Calculations on Al5KO2N4 [I-4m2] with HSE06 yield a theoretical smallest valence-to-conduction band separation at the same k-point of 5.08 eV. Calculations on Bi4Ge5O17BF [Pm] with r2SCANh yield a theoretical smallest valence-to-conduction band separation at the same k-point of 4.41 eV, a density ρ of 6.09 g/cm³ and a decomposition energy ΔEd (compound minus competing phases) of 53 meV/atom. Calculations on BiRb2Sb [P2_12_12_1] with r2SCAN+rVV10 yield a theoretical smallest valence-to-conduction band separation at the same k-point of 0.71 eV. Calculations on V2Be2O7 [P-1] with HSE06 yield a theoretical smallest valence-to-conduction band separation at the same k-point of 3.39 eV.